{"formula": "Cd2Sn2Sb3As", "sg": "C2, no. 5", "xc": "HSE06 with spin-orbit coupling where it matters, at 300 K", "density-of-states mass of the holes in HSE06 [mₑ]": 0.24, "density-of-states mass of the electrons in HSE06 [mₑ]": 0.02}
{"formula": "RhSiSe", "sg": "P2_1/c, no. 14", "case": "carriers: holes", "xc": "HSE06 with spin-orbit coupling where it matters, at 300 K", "density-of-states mass of the holes in HSE06 [mₑ]": 0.86}
{"formula": "AlSi2P", "sg": "R3m, no. 160", "xc": "HSE06 with spin-orbit coupling where it matters, at 300 K", "density-of-states mass of the holes in HSE06 [mₑ]": 1.04}
{"formula": "tetragonal platinum monosulfide", "case": "carriers: holes", "xc": "HSE06 with spin-orbit coupling where it matters, at 300 K", "density-of-states mass of the holes in HSE06 [mₑ]": 0.74}
{"formula": "ZrNH", "sg": "F-43m, no. 216", "xc": "HSE06 with spin-orbit coupling where it matters, at 300 K", "density-of-states mass of the holes in HSE06 [mₑ]": 4.83}
{"formula": "BaLaAgO2", "sg": "Cmcm, no. 63", "case": "carriers: holes", "xc": "HSE06 with spin-orbit coupling where it matters, at 300 K", "density-of-states mass of the holes in HSE06 [mₑ]": 0.93}
{"formula": "Al2GeSe", "sg": "Pmc2_1, no. 26", "xc": "HSE06 with spin-orbit coupling where it matters, at 300 K", "density-of-states mass of the holes in HSE06 [mₑ]": 1.19}
{"formula": "GeSiAs2", "sg": "R3m, no. 160", "xc": "HSE06 with spin-orbit coupling where it matters, at 300 K", "density-of-states mass of the holes in HSE06 [mₑ]": 0.39}
{"formula": "Ge3SiO8", "sg": "Cmmm, no. 65", "case": "carriers: holes", "xc": "HSE06 with spin-orbit coupling where it matters, at 300 K", "density-of-states mass of the holes in HSE06 [mₑ]": 1.33}
{"formula": "chalcopyrite zinc tin phosphide", "sg": "I-42d, no. 122", "xc": "HSE06", "density-of-states mass of the holes in HSE06 [mₑ]": 0.76, "density-of-states mass of the electrons in HSE06 [mₑ]": 0.11, "complexity factor of the holes in HSE06": 1.9, "hole mass in HSE06, in the lightest direction [mₑ]": 0.47, "hole mass in HSE06, in the heaviest direction [mₑ]": 0.51, "least vertical distance from the holes' band to the next, near its edge, in HSE06 [eV]": 0.01}
{"formula": "Be2Si2C3", "sg": "I-4m2, no. 119", "xc": "HSE06 with spin-orbit coupling where it matters, at 300 K", "density-of-states mass of the holes in HSE06 [mₑ]": 2.67}
{"formula": "rock-salt lead(II) selenide", "sg": "Fm-3m, no. 225", "xc": "HSE06", "density-of-states mass of the holes in HSE06 [mₑ]": 0.16, "complexity factor of the holes in HSE06": 3.0, "hole mass in HSE06, in the lightest direction [mₑ]": 0.07, "hole mass in HSE06, in the heaviest direction [mₑ]": 0.07, "least vertical distance from the holes' band to the next, near its edge, in HSE06 [eV]": 1.58, "assured complexity factor of the holes in HSE06": 3.0}